At the r2SCAN+rVV10 level, layered hexagonal GaN co-doped with 16.7 cat% Mg and 16.7 cat% Si, held flat (clamped to the wurtzite phase's (0001) plane at -2% biaxial strain, one quasi-random Ga32Mg8Si8N48 cell) shows an ECN(N) of 3.1 and a mean N bond length of 1.812 Å.

According to r2SCAN+rVV10, cubic zinc-blende GaN with 37.5% of the cations substituted by Zn and 12.5% by W (stress-free, one quasi-random Ga24Zn18W6N48 cell) has an ECN(N) of 3.7 and a mean N bond length of 1.952 Å.

According to r2SCAN+rVV10, cubic zinc-blende GaN with 4.17% of the cations substituted by Li and 8.33% by Hf (stress-free, one quasi-random Ga42Hf4Li2N48 cell) has an ECN(N) of 3.9 and a mean N bond length of 1.958 Å.

At the r2SCAN+rVV10 level, rock salt AlN with Be on 25% of the cation sites and Zr on 25% of the cation sites (stress-free, one quasi-random Al24Be12Zr12N48 cell) shows an ECN(N) of 4.0 and a mean N bond length of 1.948 Å.

At the r2SCAN+rVV10 level, cubic zinc-blende AlN with 8.33% of the cations substituted by Ga and 8.33% by Lu (stress-free, one quasi-random Al40Ga4Lu4N48 cell) shows an ECN(N) of 3.9 and a mean N bond length of 1.912 Å.

At the r2SCAN+rVV10 level, layered hexagonal (held flat) AlN with Ga on 4.17% of the cation sites and La on 4.17% of the cation sites (stress-free, one quasi-random Al44Ga2La2N48 cell) shows an ECN(N) of 4.3 and a mean N bond length of 1.951 Å.

According to r2SCAN+rVV10, cubic zinc-blende GaN with 12.5% of the cations substituted by Li and 25% by Zr (stress-free, one quasi-random Ga30Zr12Li6N48 cell) has an ECN(N) of 3.9 and a mean N bond length of 1.994 Å.

According to r2SCAN+rVV10, layered hexagonal AlN co-doped with 8.33 cat% Ga and 8.33 cat% Y, held flat (stress-free, one quasi-random Al40Ga4Y4N48 cell) has an ECN(N) of 4.4 and a mean N bond length of 1.968 Å.

At the r2SCAN+rVV10 level, cubic zinc-blende GaN with 8.33% of the cations substituted by Li and 8.33% by P (stress-free, one quasi-random Ga40Li4P4N48 cell) shows an ECN(N) of 3.6 and a mean N bond length of 1.889 Å.

At the r2SCAN+rVV10 level, cubic zinc-blende GaN with 25% of the cations substituted by Mg and 8.33% by Mo (stress-free, one quasi-random Ga32Mg12Mo4N48 cell) shows an ECN(N) of 3.8 and a mean N bond length of 1.960 Å.